* diffusion of the interstitial N along the Σ3 (112)[1-10] symmetric tilt grain boundary in CsCl-type RhAl: r2SCAN (remark: not checked against measurements) energy of the defect at the boundary minus that of the same defect in bulk RhAl -2.07 eV